{"compound": "a-InGaZnO (In:Ga:Zn = 2:3:1)", "system": "Ga atom (bonded to 4 O; 3.65 Å from the defect) at interstitial H (charge -1; as H on metal; nearest metals In at 1.9 Å, In at 2.0 Å, Ga at 3.0 Å, Ga at 3.2 Å and In at 3.4 Å)", "method": "HSE06 on r²SCAN geometries", "remark": "such values missed their lab check; a learned potential made the glass; the structure isn't a minimum in HSE06; usually not the lowest form at this charge", "nuclear quadrupole coupling constant C_Q of ⁷¹Ga [MHz]": 13.2}